| compound | symmetry | system | theory | remark | result |
|---|---|---|---|---|---|
| SiO2 in a low-density amorphous state | - | one NO molecule, lowest-energy solute site in one amorphous cell, centred 3.17 Å from the nearest atom of the solute-free host, minimum solute–host separation r(N–O) = 2.97 Å | r²SCAN+rVV10 | not checked against measurements; the glass is a bond-switching model; the search can miss sites where the gas takes an electron or reacts | energy of solution from the gas phase (negative if energetically favourable) -0.29 eV; ΔZPE of dissolution 0.02 eV |
| hydroxylated (001) face of monoclinic-phase HfO2 bearing 7.6 bridging OH groups per square nanometer | - | surface Hf atom (bonded to 6 O, and to O of the adsorbate; 1.0 Å below the adsorbate-free surface's top heavy atom) beside the adsorbed product of the step O-Hf(NMe2)3* + H2O → O-Hf(NMe2)2(OH)* + HNMe2 (earlier: Hf(NMe2)4 binds at O-H and loses NMe2 as HNMe2), θ = 0.95 nm⁻² | r²SCAN ΔSCF on r²SCAN+rVV10 geometries | its lab check passed, but had no case like this; the product may have lower forms; less sure for a transition metal in a compound | Hf 4f7/2 relative binding energy (substrate line set to zero) -0.07 eV; Hf 4f7/2 XPS shift due to initial-state effects, measured from the substrate's own peak -0.23 eV; screening component of the substrate-referenced hafnium 4f7/2 binding-energy shift 0.16 eV |
| formation of RhH(CO)3* and CO* from RhH(CO)4* on rhodium (111) precovered with NH at an areal density of 6.0 × 10¹⁴ cm⁻² | - | surface cell area 1.01 nm² | harmonic transition-state theory on rev-vdW-DF2 | this method missed its lab check on clean surfaces' barriers; no saddle, as the path falls straight to the products; may be too fast, as any rise to the separated fragments isn't counted | log₁₀ of the reaction probability per gas-surface collision at 300 °C, without blocking by the layer 0.0 |
| amorphous In-Ga-Zn-O (In:Ga:Zn = 1:4:1) | - | Ga atom (bonded to 4 O; 3.21 Å from the defect) at an O vacancy holding two H (charge +2; as one H on metal and a hydroxyl; the missing O was bonded to 1 In, 1 Ga and 1 Zn; nearest metals Ga at 2.0 Å, In at 2.2 Å, Zn at 2.2 Å, Ga at 3.2 Å and Ga at 3.8 Å) | HSE06 on r²SCAN geometries | such values missed their lab check; a learned potential made the glass | quadrupole interaction constant C_Q of the ⁷¹Ga nucleus 19.8 MHz |
| amorphous In-Ga-Zn-O (In:Ga:Zn = 2:1:3) | - | O atom (neighbours In at 2.11 Å (which has 5 O), In at 2.17 Å (6 O), In at 2.17 Å (6 O), In at 2.22 Å (6 O)), melt-quench model no. 7, without defects, 1 eV smearing, energy calibration from the experimental ZnO peak position | LAK with a full core hole on r²SCAN geometries | not checked against measurements; a learned potential made the glass | O K-edge σ_abs at peak 1 of 3 0.93 Mb; σ_peak (O K-edge, 2nd of 3 peaks) 0.59 Mb; maximum cross-section of the 3rd of 3 peaks in the O K-edge absorption spectrum 1.00 Mb |
| polar o-phase (Pca21) Hf0.5Zr0.5O2(001) with RuAl(110) top and bottom contacts shorted together | - | 8 cation planes thick, ordered alloy, CsCl-type RuAl strained to fit the film, abrupt single-domain model, polarization counted from cubic fluorite, with 1/2 O removed for each outermost cation at its top interface, polarized toward the top interface | PBEsol on r²SCAN+rVV10 geometries | not checked against measurements | out-of-plane E-field in the film (negative if depolarizing) -0.2 MV/cm |
| a-Ga2O3 | - | O atom (bonded to 4 Ga; 3.33 Å from the defect) at interstitial H (charge -1; as H on metal; nearest metals Ga at 1.6 Å, Ga at 2.8 Å, Ga at 2.9 Å, Ga at 3.0 Å and Ga at 3.2 Å) | LAK on r²SCAN geometries | such values missed their lab check; a learned potential made the glass; usually not the lowest form at this charge | ¹⁷O quadrupolar coupling constant C_Q 2.59 MHz |
| GaN (gallium nitride) | - | ruthenium replacing gallium, charge 0, spin 1/2, about Cs symmetry, nucleus: Ga with 4 N at 1.94 to 1.95 Å, 3.24 Å from the atom with the most spin, mean of 2 alike | HSE06 hybrid DFT | - | ⁶⁹Ga quadrupole coupling constant -2.71 MHz; electric field gradient asymmetry parameter 0.79; N↑ − N↓ in the atom's Voronoi cell 0.009 electrons; local s-channel spin population (PAW-sphere projection) 0.003 electrons; p contribution to the site's PAW-sphere spin magnetisation 0.003 electrons; d-projected spin magnetization within the atom's PAW sphere 0.002 electrons |
| Cl substituting for Cu at the (101)[010] symmetric tilt grain boundary in θ-CuAl2 | - | 1.08 solute atoms per nm² | RPBE | not checked against measurements; a lower structure of the clean boundary exists | minimum E_seg with respect to an equivalent bulk CuAl2 site (negative if bound) -1.05 eV |
| amorphous InGaZnO4 generated with a cooling rate of 270 K/ps | - | O atom (neighbours Zn at 2.07 Å (which has 4 O), In at 2.12 Å (6 O), In at 2.15 Å (6 O), In at 2.17 Å (5 O)), melt-quench model no. 5, without defects, 1 eV smearing, energy calibration from the experimental ZnO peak position | r²SCAN with a full core hole | not checked against measurements; a learned potential made the glass | O K-edge σ_abs at peak 1 of 3 1.05 Mb; σ_peak (O K-edge, 2nd of 3 peaks) 0.64 Mb; maximum cross-section of the 3rd of 3 peaks in the O K-edge absorption spectrum 0.80 Mb |
| amorphous In-Ga-Zn-O (In:Ga:Zn = 1:1:4) | - | 19 O atoms (those within 4 Å of the defect) at an O vacancy with one H 4.2 Å away (charge -1; as H on metal; the missing O was bonded to 4 Zn; the metals nearest to the vacant site are Zn at 1.5 Å, Zn at 1.7 Å, In at 2.1 Å, Zn at 2.7 Å and Zn at 3.3 Å) | r2SCAN meta-GGA | not checked against measurements; a learned potential made the glass; it may ionize in a larger cell; metals trap two of the electrons, and in HSE06 such forms are almost never as stable as charge +1; without the cell's charged background, about 0.2 eV higher per unit of positive charge | average O 1s XPS binding-energy shift (initial-state approximation, referenced to the same atoms without the defect) -0.14 eV |
| cubic diamond (carbon) | - | substitutional cobalt impurity, spin magnetic moments of 2 and 3 μB in charge states -1 and -2, respectively | HSE06 + one-dimensional multiphonon theory | other routes probably dominate; such values missed their lab check badly, and real capture can be far faster | direct NMP electron capture cross section, 300 K, charge state -1 3.1e-21 cm²; direct NMP electron capture cross section, 150 K, charge state -1 1.6e-22 cm²; direct NMP electron capture cross section, 450 K, charge state -1 2e-20 cm²; electron capture coefficient Cn at 300 K by direct multiphonon capture, initial charge state -1 5.1e-14 cm³/s; thermal activation energy of σn near 300 K, electron capture at q = -1 0.12 eV |
| aqueous reaction of water with the ScN model cluster Sc(OH)F(H2O)-NHSc(OH)2(H2O) that breaks the Sc–N bond | - | microsolvated by 3 additional waters, hydrolysis in pure water | ωB97M-V/SMD//B3LYP-D4 | this method missed its lab check; the change with temperature is unreliable; the metal has fewer neighbors than in many solids, so may react far more easily than its film; the metal may hold too few waters; ωB97M-V's barriers on metals are below measured ones; forms with a further bridge, which can be much lower, were left out | ΔG‡(80 °C, largest rise from reactants or any earlier minimum) 65.5 kJ/mol; log10 of the reaction rate per bond in 1/s from the Eyring equation for pure water at 80 °C 3.2; ΔG‡(160 °C, largest rise from reactants or any earlier minimum) 71.7 kJ/mol; log10 of the reaction rate per bond in 1/s from the Eyring equation for pure water at 160 °C 4.3 |
| gaseous SiF2 | - | name: silicon difluoride | binary-encounter-Bethe (BEB) theory on G0W0 levels//ωB97X-D3(BJ) | this method missed its lab check | total electron-impact ionization cross section at the peak 5.04 Å² |
| amorphous In-Zn oxide (In:Zn = 1:2) | - | In atom (with a share of the trapped electrons; neighbours O at 2.13, 2.18, 2.26 and 2.29 Å; nearest metal In at 3.02 Å; 2.2 Å from the defect) at an O vacancy holding one H (charge -1; as H on metal; the missing O was bonded to 3 In and 1 Zn; nearest metals In at 2.2 Å, In at 2.2 Å, Zn at 2.3 Å, In at 2.3 Å and In at 3.1 Å) | LAK ΔSCF on r²SCAN geometries | not checked against measurements; a learned potential made the glass; it may ionize in a larger cell; metals trap two of the electrons, and in HSE06 such forms are almost never as stable as charge +1; without the cell's charged background, about 0.2 eV higher per unit of positive charge | core-electron binding energy shift ΔCEBE of In 3d from the In mean in the defect-free film -0.74 eV |
| amorphous In-Ga-O with In:Ga = 1:1 | - | O atom (bonded to 2 In and 1 Ga at 1.83 to 2.36 Å), defect-free, melt-quenched sample 8 | HSE06 on r²SCAN geometries | such values missed their lab check; a learned potential made the glass | ¹⁷O quadrupolar coupling constant C_Q 5.80 MHz |
| AlOs | Pm-3m | titanium diffusion via vacancies, substitutional on the Al site, paired with V_Al | PBEsol on r²SCAN geometries | not checked against measurements; activation energies built on it missed their lab check | migration energy for three-dimensional diffusion 4.37 eV; highest transition-state energy among the impurity hops, referenced to the ground-state impurity–vacancy complex 4.37 eV |
| WSi2 | I4/mmm | free-standing 1.14 nm thick (110) film, 5 atomic layers, with 5.6 F atoms/nm² adsorbed in an ordered layer on the top face, 300 K, current along [1-1-1] | r2SCAN meta-GGA | not checked against measurements; magnetic here, unlike the bulk, perhaps spuriously; functionals differ widely on its moments | ballistic-limit G/W 6.28 G₀/nm; ballistic conductance per unit cross-sectional area 0.428 ×10¹⁵ S/m²; area-normalized ballistic conductance relative to bulk 2.81; conductivity relative to bulk at the same constant relaxation time 1.48; majority-spin fraction of the ballistic conductance 52 %; ballistic conductance normalised by that of the bare film for the same transport direction 1.06 |
| amorphous HfO2 on amorphous Al2O3 | - | Hf atom (bonded to 6 O at 2.05 to 2.27 Å and 1 F at 2.12 Å; bonded to the added F; 1.5 Å into the amorphous HfO2 from the interface) at an O vacancy with added F (charge +1; 0.1 Å into the amorphous Al2O3 from the interface) in a stack | HSE06 ΔSCF | atoms' shifts narrowly missed their lab check; one small model of the interface; includes a wider rearrangement of the stack; atoms move off their sites; the frozen core made Hf's shifts 21% too large in test molecules | Hf 4f binding energy shift with respect to the same atom without the defect 0.39 eV |
| a-SiO2/β-Ga2O3(001) | - | O atom (bonded to 1 Si at 1.62 Å and 1 Ga at 1.82 Å with an angle of 130°; 0.5 Å into the amorphous SiO2 from the interface) in a stack | HSE06 ΔSCF | atoms' shifts narrowly missed their lab check; one small model of the interface; includes this model's interface dipole | O 1s core-level shift relative to the mean binding energy inside the β-Ga2O3 -0.38 eV |
| N/RuAl(110) with 8.0 N atoms nm⁻² adsorbed on the originally clean surface | - | reaction 1/2 N2(g) → N(surface), 1.00 nm² surface cell | rev-vdW-DF2//r²SCAN+rVV10 | r2SCAN+rVV10 missed its lab check; a rebuilt layer, which a real surface needn't reach; r2SCAN+rVV10's magnetism here may be an artefact | mean differential reaction energy over the range from zero to this coverage -0.46 eV; mean energy of reaction for raising the coverage from 4.0 per nm² to this value -0.15 eV |
| isolated Ag adatom on Pt(111) under 1.5% biaxial compressive strain | - | - | DFT (PBEsol) | not checked against measurements | adatom migration barrier for hopping in the most favourable direction 0.118 eV |
| amorphous In-Ga-Zn-O (In:Ga:Zn = 3:1:1) | - | O atom (bonded to 4 In; 3.93 Å from the defect) at an O vacancy with one H 2.8 Å away (charge -1; as H on metal; the missing O was bonded to 3 In; the metals nearest to the vacant site are In at 1.6 Å, In at 1.8 Å, In at 2.3 Å, In at 3.2 Å and Ga at 3.6 Å) | r2SCAN meta-GGA | such values missed their lab check; a learned potential made the glass; it may ionize in a larger cell; metals trap two of the electrons, and in HSE06 such forms are almost never as stable as charge +1 | ¹⁷O quadrupolar coupling constant C_Q 2.68 MHz; quadrupolar asymmetry parameter ηQ 0.42 |
| T-phase (P42/nmc) Hf0.5Zr0.5O2 (101) film with 6 layers of metal ions and vacuum on both sides | - | indexed on a 3.6 × 3.6 × 5.2 Å cell, Hf and Zr in alternate planes, bare, doped with 1 Y for Hf and 1 interstitial H per 45 Å² cell, dopants in the middle layers | one-shot HSE06 on r²SCAN+rVV10 orbitals and geometries | not checked against measurements; the doped film is only metastable | solution energy for uptake of bixbyite Y2O3 and H2O and release of monoclinic HfO2 0.418 eV per Y |
| c-indium oxide | - | gallium replacing indium adjacent to gallium replacing indium, charge +1, spin 1/2, on the In site with 6 O at a mean 2.18 Å and the In site with 6 O at a mean 2.19 Å, about C1 symmetry, nucleus: In with 6 O at 2.13 to 2.21 Å, 2.19 Å from the atom with the most spin | r²SCAN on HSE06 geometries | - | CQ(¹¹⁵In) -86.1 MHz; N↑ − N↓ in the atom's Voronoi cell -0.009 electrons |
| amorphous In-Ga-Zn-O (In:Ga:Zn = 3:2:1) | - | In atom (bonded to 5 O; 3.35 Å from the defect) at interstitial H (charge -1; as H on metal; nearest metals Ga at 1.6 Å, In at 2.3 Å, Zn at 2.7 Å, In at 2.8 Å and In at 3.3 Å) | LAK on r²SCAN geometries | such values missed their lab check, which had only other elements; a learned potential made the glass; usually not the lowest form at this charge | ¹¹⁵In nuclear quadrupole coupling constant (C_Q) 244 MHz |
| initially bare NbN(100), after replacing 2.6 N per nm² by 3 F each | - | reaction N(surface) + 3 HF(g) → 3 F(surface) + NH3(g), 0.78 nm² cell | RPBE//r²SCAN+rVV10 | not checked against measurements | mean differential reaction energy over the range from zero to this coverage -2.96 eV; mean energy of reaction for raising the coverage from 1.3 per nm² to this value -2.40 eV |
| InP (indium phosphide) | - | beryllium replacing indium adjacent to tin replacing indium, charge 0, Cs symmetry, local vibrational mode: the 3rd highest of 6 | r2SCAN meta-GGA | - | harm. freq. 409 cm-1; ω_harm (64-site cell, 1 k-point) 413 cm-1 |
| cubic zinc-blende Al0.75Sc0.25N with 8.33% of the cations substituted by Zn and 8.33% by Zr | - | unstressed, disorder represented by a single Al28Sc12Zr4Zn4N48 quasirandom cell | DFT (PBEsol) | not checked against measurements | lattice constant a 4.558 Å |
| amorphous In-Ga oxide (In:Ga = 1:2) | - | Ga atom (bonded to 4 O at 1.81 to 1.86 Å), defect-free, quenched sample 8 | r2SCAN meta-GGA | such values missed their lab check; a learned potential made the glass | quadrupole interaction constant C_Q of the ⁷¹Ga nucleus 13.9 MHz; quadrupolar asymmetry parameter ηQ 0.37 |
| the third transition state in the aqueous cleavage of the Sn-O bond of Sn(OH)3-OSn(OH)3 (a cluster model of SnO2) by HF2⁻ | - | 4 further explicit waters, etchant at 1 mol/L, a path on which the metal first binds the new group; at this point: Sn-O breaks | B3LYP-D4/C-PCM | - | length of the Sn–O bond to the leaving group 3.142 Å; magnitude of the unstable-mode frequency 54 cm-1 |
| non-polar Pbcn phase of HfO2 with 6.25% of the cations replaced by Mg and 12.5% by Ta | - | unstressed, disorder represented by a single Hf26Ta4Mg2O64 quasirandom cell | r2SCAN meta-GGA | not checked against measurements | ΔE vs. Pca2_1 -1.6 meV per formula unit |